First-principles data

Within PBEsol, a (010)-oriented surface of UWC$_{2}$ (#62) (8.0 Å thick layer) is found to have a surface energy of 3.35 J/m².
Within PET-OMat-S (machine-learned potential), BeHgS$_{2}$ (#31) is found to have a bulk modulus of 65 GPa.
Within PBEsol, Sn$_\text{Ni}$ in InNiO$_{3}$ (#161) (sublattice concentration 1/8) (remark: doubtful) is found to have a substitution energy of -2.24 eV.
Sc$_{4}$PtAu$_{2}$Zn (#166) was studied in r2SCAN, where its density of states within about 0.2 eV of the Fermi level equals 0.586 states/eV per atom.
Within r2SCAN, Pd$_{8}$AuIn$_{2}$ (#71) is found to have a density of states within about 0.4 eV of the Fermi level of 0.553 states/eV per atom.
Al$_\text{Zn}$ (next to 1 Ge and 4 Zn) in Sr$_{2}$Zn$_{5}$Ge$_{3}$ (#35) (sublattice concentration 1/15) was studied in LDA, where its density of states within about 0.4 eV of the Fermi level equals 0.254 states/eV per atom.
Within HSEsol, Ru$_\text{Co}$ in L21 Co$_{2}$FeSi (sublattice concentration 1/16) is found to have a density of states within about 0.4 eV of the Fermi level of 0.105 states/eV per atom, a spin polarisation near the Fermi level of 99.75 % and a largest spin moment on one atom of 3.308 μB.
SrCuGa$_{2}$Al (#119) was studied in MACE-MPA-0 (machine-learned potential), where its elastic constant C44 equals 35.23 GPa, its Poisson's ratio (Hill average) equals 0.265, its longitudinal speed of sound in a polycrystal equals 4.308 km/s, its transverse speed of sound in a polycrystal equals 2.436 km/s and its elastic Debye temperature equals 295.8 K.
Within MACE-MPA-0 (machine-learned potential), a (10$\bar{1}$1)-oriented surface of Ca$_{4}$Au$_{2}$Ge (#166) (8.6 Å thick layer) is found to have a surface energy of 0.57 J/m².
LiO$_{8}$ (#2) was studied in TM (remark: doubtful: a missing or small moment may come from starting with too little spin, or none), where its density of states within about 0.4 eV of the Fermi level equals 0.324 states/eV per atom.
A (11$\bar{2}$0)-oriented surface of tristrontium dibismuthide (#164) (8.4 Å thick layer) was studied in HSEsol, where its electron affinity equals 3.08 eV.
Within rVV10, TaV2WTe8 (Imm2) is found to have a volume of 26.9 Å³ per atom.
A 2D slab of In$_{4}$S$_{5}$Br (two dopants in close proximity) was studied in HSE06, where its theoretical widest gap near the Fermi level equals 1.366 eV and its theoretical gap between filled and empty levels equals 1.298 eV.
Within r2SCAN, BiSbS$_{3}$ (#12) (remark: doubtful: it includes the strain energy of another functional's geometry) is found to have a formation energy of -0.32 eV per atom.
Within PBEsol, neutral V$_\text{Al}$ in NiGa$_{2}$Al (#11) (supercell size: 24 atoms) is found to have a mean outward shift of the defect site's first shell of neighbours of 0.185 Å and a largest shift of a host atom of 0.250 Å.
Within HSEsol+SOC, a (11$\bar{2}$0)-oriented surface of ordered Mg$_{0.4}$Zn$_{0.6}$Se$_{0.8}$Te$_{0.2}$ (#160) (4.1 Å thick layer) (remark: doubtful: it includes the strain energy of another functional's geometry) is found to have a surface energy of 0.30 J/m².
Neutral V$_\text{Pd}$ in Sr$_{2}$Pd$_{3}$Ge (#166) (24-site supercell, all Δμ = 0 relative to the elemental phases) was studied in SG4, where its formation energy equals 1.71 eV.
ordered Hf$_{0.25}$Zr$_{0.75}$Zn$_{2}$ (#156) was studied in r²SCAN+D3(BJ), where its density of states within about 0.4 eV of the Fermi level equals 0.904 states/eV per atom.
Within HISS, a (100)-oriented surface of La$_{2}$FeAlO$_{6}$ (#87) (10.8 Å thick layer) (remark: not the ground state) is found to have a theoretical band gap of 4.33 eV.
Neutral H$_\text{i}$ in RbLiSe (#129) (supercell size: 24 atoms) was studied in PBEsol+D3(BJ), where its net spin moment of the cell equals 0.997 μB and its largest spin moment on one atom equals 0.484 μB.
Within r2SCAN, a (010)-oriented surface of Pb$_{3}$CdSeTe$_{3}$ (#8) (8.8 Å thick layer) is found to have an electron affinity of 3.99 eV.
Mn$_\text{Ti}$ in TiIrSi (#157) (sublattice concentration 1/9) was studied in r²SCAN+rVV10, where its substitution energy equals 1.30 eV.
LaN$_{2}$ (#15) was studied in PBEsol, where its volume equals 14.2 Å³ per atom.
Within MS-PBEl, Sr$_{2}$CuS$_{2}$O (#71) (remark: doubtful: it includes the strain energy of another functional's geometry) is found to have an energy of mixing from Sr2CuO3 and Sr2CuS3 in the Immm structure of 49.22 meV/atom.
NaHgF$_{3}$ (#161) was studied in LDA, where its mean electron effective mass equals 0.46 electron masses.
ordered Hf$_{0.25}$Ti$_{0.75}$O$_{2}$ (#71) was studied in r2SCAN, where its theoretical widest gap near the Fermi level equals 2.376 eV and its theoretical gap between filled and empty levels equals 2.376 eV.
lead zirconium oxide (#14) was studied in HSE06, where its theoretical smallest direct gap equals 4.117 eV.
A 2D slab of InAlSe$_{3}$ (#160) (1-layer) was studied in rVV10, where its mean distance to the nearest neighbour equals 2.515 Å, its height between the outermost atoms equals 6.555 Å and its lattice constant a equals 3.984 Å.
Within PET-MAD-S 1.6 (machine-learned potential), neutral V$_\text{Ag}$ in BaAgAuS$_{2}$ (#12) (30-site supercell, all Δμ = 0 relative to the elemental phases) is found to have a formation energy of 0.31 eV.
Within rVV10, a 2D slab of CdI2-type cobalt dibromide (1-layer) is found to have an electron affinity of 5.77 eV.
Pt substituting for Ag in BaPdAg (P-6m2) (1 in 12) was studied in r²SCAN+D3(BJ) (remark: doubtful), where its substitution energy equals -0.79 eV.
Within MACE-MPA-0 (machine-learned potential), pyrochlore Lu2Ge2O7 (Fd-3m) is found to have a formation energy of -2.82 eV per atom.